Task: estimate the r2SCAN result for the zirconium tin silicide Zr₆Sn₂Si (space group P6̄2m).
Answer: computed band gap 0.0 eV

Task: estimate the r2SCAN result for WO3 (space group Fd-3m).
Answer: E_form -2.3 eV per atom
As measured, WO3 (yellow, P21/c) has a formation enthalpy of -840 kJ/mol (298 K).

Q: What does r²SCAN+rVV10 give for the sodium manganese bismuth phosphide Na₅Mn₂BiP₂ (space group Cmcm)?
A: The net magnetization is 0.0 μB/atom.

Task: estimate the r2SCAN result for TiW2C3 (space group P63/mmc).
Answer: cell volume per atom 10 Å³ per atom